Calculated properties

At the r2SCAN+D4 level, ordered Ba0.5Sr0.5Te (R3m, #160) shows a CBM effective mass of 0.51 m0.
According to r2SCAN-L, Te substituting for Sb in In4N2PSb (Amm2) (1 in 4) (remark: doubtful: it includes the strain energy of another functional's geometry) has a substitutional energy of -0.6 eV.